Computed values

AgPdSbTe3 (space group Pnma) by r²SCAN+rVV10 -> nearest-neighbour bond length d(Pd–Te) 2.64 Å, nearest-neighbour bond length d(Ag–Te) 2.82 Å, nearest-neighbour bond length d(Sb–Te) 2.94 Å
HfZnGa (space group P63/mmc) by DFT (r2SCAN) -> electron occupation of the 4p subshell per gallium atom 2.9, gallium 4p band centre (filled states only, Fermi level at zero) -3.32 eV
LaIr4In6 (space group I-42m, tetragonal) by DFT (r2SCAN) -> electron occupation of the 5s subshell per indium atom 1.2, indium 5s band centre (filled states only, Fermi level at zero) -5.43 eV, electron occupation of the 5p subshell per indium atom 1.9, indium 5p band centre (filled states only, Fermi level at zero) -3.00 eV
TaNb2Pd (space group P4mm, tetragonal) by DFT (r2SCAN) -> ρλ along the worst axis 9.91 ×10⁻¹⁶ Ω m²